Q: What does PBE+D4 give for NaLiAg8Cl10 (P-1)?
A: The mixing energy relative to NaAg4Cl5 and LiAg4Cl5 in the C2/m structure is 0.808 meV per atom.